DFT results

monoclinic HfO2, complex of a strontium atom occupying a hafnium lattice site and the fluorine interstitial by HSE06 (remark: Sr_Hf–F_i can rearrange into a lower defect; shallow levels aren't counted) => min. stable charge state -3 e